First-principles data

- clean (0001) facet of Ru, reaction [C2H3O2]* + AlMe2(OiPr) → Me* + [C2H3O2]AlMe(OiPr)* (AlMe2(OiPr) = isopropoxodimethylaluminium) at a full inhibitor layer of acetic acid (bound by AcOH → C2H3O2* + ½ H2; 7.6 per nm²), 1.57 nm² supercell: r²SCAN+rVV10 TS bond length of the reacting Al–O pair 2.59 Å, TS bond length of the reacting Al–C pair 2.40 Å, TS bond length of the reacting C–Ru pair 3.33 Å, TS bond length of the reacting O–Ru pair 2.44 Å